DFT results

When Zn2GeO4 in #122 (under 2.5 GPa) is calculated with DD-r2SCANH, the calculated energy band gap is 5.05 eV. In the lab, Zn2GeO4 (R-3) at ambient pressure shows a band gap of 4.68 eV.
When NbAu2Zn in #225 (fixed NbRh2Zn cell) is calculated with hybrid DFT (HSE06), the calculated energy band gap is 0.00 eV.
When Ge5H10N2Te2 in C2/c (at 6 GPa) is calculated with r2SCAN+rVV10+SOC, the m_h* (harmonic average over directions) is 0.979 mₑ.
We ran DFT (r2SCAN) on Ca5Se4Te in #87 and found that its m_h* (harmonic average over directions) is 0.422 mₑ.
When AlGaB4 in Fddd is calculated with hybrid DFT (HSE06) (remark: doubtful: it includes the strain energy of another functional's geometry), the formation energy from the elements is 0.19 eV per atom.
We ran WC on Ru2CoAl4 in P4/mmm and found that its density of states N(E) averaged over approximately E_F ± 0.2 eV is 0.284 states/eV per atom.
When AlAuB4 in #191 is calculated with WC, the calculated energy band gap is 0.00 eV.
When Y2Pt3Pd3 in #47 is calculated with LAK, the density of states N(E) averaged over approximately E_F ± 0.2 eV is 0.564 states/eV per atom.
We ran PBEsol+DMFT on LaCo in #194 (-0.5% (0001) biaxial strain) and found that its long-time d-shell moment in the paramagnet (maximum over sites) is 0.430 μB, its largest equal-time local magnetic moment of any d shell is 1.468 μB and its m*/m_band is 1.758.
We ran LAK on SrMnWO6 in P312 (remark: doubtful: it includes the strain energy of another functional's geometry) and found that its formation energy from the elements is -2.60 eV per atom.
We ran MS1 on Hg5ZnSe3Te3 in #156 (remark: doubtful: it includes the strain energy of another functional's geometry) and found that its formation energy from the elements is -0.25 eV per atom.
We ran MACE-MPA-0 (machine-learned potential) on U2N2Se in #164 (remark: without LO-TO splitting) and found that its highest-frequency Γ mode without LO–TO splitting is 377 cm⁻¹.
We ran hybrid DFT (HSE06) on FePdCu2 in #119 (120° spiral magnetic order) and found that its total magnetic moment per atom is 0.00 μ_B/atom.
We ran WC on BaAg2SiS3Se in #4 (remark: doubtful: it includes the strain energy of another functional's geometry) and found that its ΔE relative to the Cm configuration is -0.173 meV/atom.
We ran DFT (PBEsol) on Ba4BiO6 in #167 (+2.4% (10-10) biaxial strain) and found that its density of states N(E) averaged over approximately E_F ± 0.4 eV is 0.235 states/eV per atom, its total energy per atom referenced to zero strain is 8.641 meV/atom and its half-trace of the in-plane stress tensor (compression negative) is 2.970 GPa.
We ran PET-OMat-S (machine-learned potential) on ZnPbHg4S2Se4 in Cm and found that its bulk modulus B is 42 GPa.